MgSSe2Zn2 (No. 119) | DFT-PBEsol | elastic modulus C13: 52.38 GPa | elastic modulus C33: 85.42 GPa | elastic modulus C44: 29.55 GPa | Voigt-Reuss-Hill Poisson ratio ν_VRH: 0.334 | polycrystalline longitudinal elastic wave velocity v_l: 4.692 km s⁻¹ | transverse acoustic velocity v_T in polycrystalline form: 2.343 km s⁻¹
CrGe2 (No. 139) | DFT (LDA) | elastic modulus C13: 93.40 GPa | elastic modulus C33: 300.2 GPa | elastic modulus C44: 154.3 GPa | Voigt-Reuss-Hill Poisson ratio ν_VRH: 0.187 | polycrystalline longitudinal elastic wave velocity v_l: 6.399 km s⁻¹ | transverse acoustic velocity v_T in polycrystalline form: 3.969 km s⁻¹
Ca2F2Se (No. 139) | DFT-PBEsol | elastic modulus C13: 32.65 GPa | elastic modulus C33: 123.4 GPa | elastic modulus C44: 15.28 GPa | Voigt-Reuss-Hill Poisson ratio ν_VRH: 0.308 | polycrystalline longitudinal elastic wave velocity v_l: 5.199 km s⁻¹ | transverse acoustic velocity v_T in polycrystalline form: 2.736 km s⁻¹
GaMoO4 (No. 109) | DFT-PBEsol | elastic modulus C13: 164.0 GPa | elastic modulus C33: 412.2 GPa | elastic modulus C44: 100.4 GPa | largest on-site spin moment: 0.513 μB | Voigt-Reuss-Hill Poisson ratio ν_VRH: 0.325 | polycrystalline longitudinal elastic wave velocity v_l: 7.463 km s⁻¹
GaMoNi (No. 107) | DFT-HSE06 | elastic modulus C13: 180.2 GPa | elastic modulus C33: 243.9 GPa | elastic modulus C44: 129.9 GPa | Voigt-Reuss-Hill Poisson ratio ν_VRH: 0.323 | polycrystalline longitudinal elastic wave velocity v_l: 5.826 km s⁻¹ | transverse acoustic velocity v_T in polycrystalline form: 2.977 km s⁻¹
NiRu2 (No. 139) | HISS | elastic modulus C13: 237.2 GPa | elastic modulus C33: 366.4 GPa | elastic modulus C44: 200.6 GPa | Voigt-Reuss-Hill Poisson ratio ν_VRH: 0.289 | polycrystalline longitudinal elastic wave velocity v_l: 6.426 km s⁻¹ | transverse acoustic velocity v_T in polycrystalline form: 3.498 km s⁻¹
Co3CuMo2 (No. 166) | DFT-PBEsol | elastic modulus C13: 168.2 GPa | elastic modulus C33: 368.3 GPa | elastic modulus C44: 121.7 GPa | largest on-site spin moment: 0.598 μB | Voigt-Reuss-Hill Poisson ratio ν_VRH: 0.295 | polycrystalline longitudinal elastic wave velocity v_l: 6.457 km s⁻¹
Co5Mg (No. 189) | DFT-PBEsol | elastic modulus C13: 122.3 GPa | elastic modulus C33: 345.2 GPa | elastic modulus C44: 73.31 GPa | largest on-site spin moment: 1.536 μB | Voigt-Reuss-Hill Poisson ratio ν_VRH: 0.312 | polycrystalline longitudinal elastic wave velocity v_l: 5.504 km s⁻¹
HNSr (No. 107) | optB88-vdW | elastic modulus C13: 24.24 GPa | elastic modulus C33: 134.9 GPa | elastic modulus C44: 11.01 GPa | Voigt-Reuss-Hill Poisson ratio ν_VRH: 0.302
Co4CuY5 (No. 123) | DFT-PBEsol | elastic modulus C13: 59.01 GPa | elastic modulus C33: 164.2 GPa | elastic modulus C44: 36.90 GPa | largest on-site spin moment: 0.586 μB | Voigt-Reuss-Hill Poisson ratio ν_VRH: 0.297 | polycrystalline longitudinal elastic wave velocity v_l: 4.668 km s⁻¹
aluminum niobate (AlNbO4) (No. 109) | DFT-PBEsol | elastic modulus C13: 152.3 GPa | elastic modulus C33: 451.8 GPa | elastic modulus C44: 109.5 GPa | Voigt-Reuss-Hill Poisson ratio ν_VRH: 0.287 | polycrystalline longitudinal elastic wave velocity v_l: 8.599 km s⁻¹ | transverse acoustic velocity v_T in polycrystalline form: 4.701 km s⁻¹
LaNaO4Sn (No. 129) | DFT-PBEsol | elastic modulus C13: 87.77 GPa | elastic modulus C33: 163.3 GPa | elastic modulus C44: 25.22 GPa | Voigt-Reuss-Hill Poisson ratio ν_VRH: 0.350 | polycrystalline longitudinal elastic wave velocity v_l: 5.234 km s⁻¹ | transverse acoustic velocity v_T in polycrystalline form: 2.513 km s⁻¹
BeSTe4Zn4 (No. 82) | DFT-PBEsol | elastic modulus C13: 44.15 GPa | elastic modulus C33: 82.07 GPa | elastic modulus C44: 38.34 GPa | Voigt-Reuss-Hill Poisson ratio ν_VRH: 0.282 | polycrystalline longitudinal elastic wave velocity v_l: 4.177 km s⁻¹ | transverse acoustic velocity v_T in polycrystalline form: 2.300 km s⁻¹
LaNaTe2 (No. 166) | optB88-vdW | elastic modulus C13: 23.20 GPa | elastic modulus C33: 44.97 GPa | elastic modulus C44: 21.44 GPa | Voigt-Reuss-Hill Poisson ratio ν_VRH: 0.256 | polycrystalline longitudinal elastic wave velocity v_l: 3.448 km s⁻¹ | transverse acoustic velocity v_T in polycrystalline form: 1.974 km s⁻¹
Cu2NaTe2Tl (No. 164) | DFT-PBEsol | elastic modulus C13: 18.68 GPa | elastic modulus C33: 33.92 GPa | elastic modulus C44: 13.52 GPa | Voigt-Reuss-Hill Poisson ratio ν_VRH: 0.298 | polycrystalline longitudinal elastic wave velocity v_l: 3.050 km s⁻¹ | transverse acoustic velocity v_T in polycrystalline form: 1.636 km s⁻¹
Cd2CuGaSe4 (No. 82) | HSE12s | elastic modulus C13: 47.34 GPa | elastic modulus C33: 72.61 GPa | elastic modulus C44: 31.23 GPa | Voigt-Reuss-Hill Poisson ratio ν_VRH: 0.325 | polycrystalline longitudinal elastic wave velocity v_l: 3.969 km s⁻¹ | transverse acoustic velocity v_T in polycrystalline form: 2.021 km s⁻¹